Task: estimate the r²SCAN result for a film, in (111) orientation, of Ni6Pd2N (thickness t ≈ 8 Å (ordered-cell indices), Cu substitution at the outermost Ni sites).
Answer: average DOS within approximately ±0.2 eV of the Fermi level 0.695 states/eV per atom, spin polarization around the Fermi energy -43.06 % and largest local magnetic moment (spin contribution) 0.572 μB

Q: What does GGA-PBEsol give for the (100) surface of Y2ScAu (Imm2) (3.6 Å film)?
A: The average DOS within approximately ±0.2 eV of the Fermi level is 1.840 states/eV per atom.

Task: estimate the HSE06 result for the (11-20) surface of MgSc2Pd4Sn (R-3m) (4.6 Å film) (remark: doubtful).
Answer: average DOS within approximately ±0.2 eV of the Fermi level 0.377 states/eV per atom

Q: What does HISS+SOC give for a (100)-oriented LaSrSi4 surface (I-4m2, #119) (4.4 Å thick film)?
A: The average DOS within approximately ±0.2 eV of the Fermi level is 0.500 states/eV per atom.